First-principles data

We ran MS2 on LiGeBiTe3 (P3m1) and found that its calculated band gap is 0.90 eV.